{"formula": "BeAl7Ta16O48", "sg": "Cmmm, no. 65", "xc": "r²SCANh", "volume [A^3/atom]": 10.6}